* LiVF4 (space group Cmmm): DFT (PBEsol) (remark: without LO-TO splitting) highest zone-center phonon frequency 556 cm⁻¹